First-principles data

alpha-tungsten trioxide (space group #130), Fe_W, 1 in 8 / DFT (r2SCAN) / M_tot per cell: 4 μ_B / largest local spin magnetic moment μ_spin: 1.955 μ_B
CdGa₅Al₅O₁₆ (space group #8), Ge_Ga (site 3 of 4), 1 in 5 / BEEF-vdW (remark: doubtful) / M_tot per cell: 0.122 μ_B / largest local spin magnetic moment μ_spin: 0.048 μ_B
n = 2 Ruddlesden–Popper Sr₃Ti₂O₇, P_Ti, 1 in 8 / r2SCAN+D3(BJ)-ATM (remark: doubtful: the moment doesn't fit the electron count, so bands are partly filled on this k-mesh) / M_tot per cell: 0.751 μ_B / largest local spin magnetic moment μ_spin: 0.150 μ_B
Cs₂AuBi (space group #63), Te_Bi, 1 in 8 / B1WC (remark: doubtful) / M_tot per cell: 1 μ_B
ordered Mg₀.₂₅Zn₀.₇₅Se (space group #215), V_Zn⁰, 32-atom cell / r2SCAN+rVV10 (remark: doubtful: the moment doesn't fit the electron count, so bands are partly filled on this k-mesh) / M_tot per cell: 0.918 μ_B / largest local spin magnetic moment μ_spin: 0.119 μ_B
CuCoNiO4 (space group Imma), neutral Cu vacancy, 28-atom cell / HISS / M_tot per cell: 1 μ_B / largest local spin magnetic moment μ_spin: 0.956 μ_B
In5AlP4Sb2 (space group Pmm2), neutral Sb-on-In antisite (next to 2 P and 2 Sb), 24-atom cell / SOGGA (remark: doubtful) / M_tot per cell: 0.102 μ_B / largest local spin magnetic moment μ_spin: 0.016 μ_B
Ba₃TiFe₂O₉ (space group #164), V_Fe⁰, 30-atom cell / PBEsol+SOC / M_tot per cell: 9.928 μ_B / largest local spin magnetic moment μ_spin: 2.225 μ_B / largest absolute orbital contribution to an atom's magnetic moment: 0.005 μ_B